First-principles data

Compound	Symmetry	Case	Functional	Surface energy [J/m²]
CrB-type SrSi	-	(010)-oriented surface, outermost layer Sr, subsurface Si	DFT-r2SCAN	0.45
HfGe (hafnium germanide)	Fm3̄m, No. 225	(100)-oriented surface, outermost layer HfGe, subsurface HfGe	DFT-r2SCAN	1.00
Sc₅S₆ (scandium sulfide)	C2/m, No. 12	(101̄)-oriented surface, outermost layer Sc₅S₆, subsurface Sc₅S₆	DFT-r2SCAN	0.62
scheelite-type LiBiF₄	-	(001)-oriented surface, outermost layer 2 F, subsurface LiBi	DFT-r2SCAN	0.62
Na₂Se₂ (sodium selenide)	P6₃/mmc, No. 194	(101̄0)-oriented surface, outermost layer Na (out of NaSe₂), subsurface 2 Se (out of NaSe₂) and 2 Na	r2SCAN+rVV10	0.39
CrPdP (chromium palladium phosphide)	P6̄2m, No. 189	(101̄0)-oriented surface, outermost layer Cr, subsurface P	DFT-r2SCAN	1.35
Zr3Si	P42/n	(100) surface, ending in Zr over Si and Zr	DFT-r2SCAN	1.95
Sr₂MgReO₆ (strontium magnesium rhenium oxide)	I4/m, No. 87	(100)-oriented surface, outermost layer O, subsurface O	DFT-r2SCAN	1.16
Zn(NO₃)₂·2H₂O	P2₁/c, No. 14	(001)-oriented surface, outermost layer 2 O, subsurface N	r2SCAN+rVV10	0.39
SrRh₂Ge₂ (strontium rhodium germanide)	I4/mmm, No. 139	(001)-oriented surface, outermost layer half a layer of Sr, subsurface Ge	DFT-r2SCAN	0.97
β-NH₄LiSO₄	Pna2₁, No. 33	(110)-oriented surface, outermost layer O, subsurface 2 H	DFT-r2SCAN	0.32
Ca₆Ga₂O (calcium gallium oxide)	P2₁/c, No. 14	(010)-oriented surface, outermost layer Ca, subsurface Ca and Ga	DFT-r2SCAN	0.54
Fe₂Si (iron silicide)	P3̄m1, No. 164	(0001)-oriented surface, outermost layer half a layer of Fe, subsurface Si	DFT-r2SCAN	1.76
HP3-SiS₂	-	(101)-oriented surface, outermost layer half a layer of S, subsurface S and Si	DFT-r2SCAN	0.76
BiMnO(AsO₄)	P1̄, No. 2	(001)-oriented surface, outermost layer O, subsurface As	r2SCAN+U	0.72
CaBi₂RhO₆ (calcium bismuth rhodium oxide)	P2₁/c, No. 14	(010)-oriented surface, outermost layer half a layer of O, subsurface O, BiO, CaRh, BiO, O and 2 O	DFT-r2SCAN	0.86